Calculated properties

hybrid DFT (HSE06) predicts that Al3 Cd1 Cu2 P1 S5 in P$\bar{4}$ has a calculated energy band gap of 2.6 eV.
hybrid DFT (HSE06) gives Nb2 Se4 Sr1 in P2$_{1}$2$_{1}$2$_{1}$ a calculated energy band gap of 1.1 eV.
DFT (r2SCAN) predicts that Ag3 Ca3 Zn8 in Immm has a calculated energy band gap of 0.0 eV.
DFT (r2SCAN) gives O5 Ta1 V1 in P4/n a calculated energy band gap of 2.3 eV.
r2SCAN+rVV10 gives Cs1 P2 Si3 in Amm2 a calculated energy band gap of 0.4 eV.
hybrid DFT (HSE06) predicts that Ag2 Ge1 Hg1 Se3 Te1 in Cm has a calculated energy band gap of 0.4 eV.
r2SCAN+U gives Cu1 Ni4 O5 in Pnnm a calculated energy band gap of 1.6 eV.
hybrid DFT (HSE06) predicts that Cs2 N4 Ta1 V1 in F$\bar{4}$3m has a calculated energy band gap of 2.0 eV.
hybrid DFT (HSE06) gives Na2 O12 Sr1 V4 in P4/nbm a calculated energy band gap of 4.6 eV.
hybrid DFT (HSE06) gives KNaNb2Te4 in Pnnm a calculated energy band gap of 0.9 eV.
hybrid DFT (HSE06) gives Cs2C2O4 in Pbam a calculated energy band gap of 4.9 eV.
hybrid DFT (HSE06) gives PbNiO$_{3}$ (lead nickelate) in R$\bar{3}$ a calculated energy band gap of 1.5 eV.
hybrid DFT (HSE06) predicts that Al1 Li1 Mg2 Se3 Te1 in R$\bar{3}$m has a calculated energy band gap of 1.7 eV.
hybrid DFT (HSE06) predicts that RbNa3Lu4Hf2O12 in C2/m has a calculated energy band gap of 5.8 eV.
DFT (r2SCAN) predicts that Lu1 Ru4 Sc2 W1 in P4/mmm has a calculated energy band gap of 0.0 eV.
DFT (r2SCAN) predicts that Cd15 S16 Se16 Zn1 in R3 has a calculated energy band gap of 1.3 eV.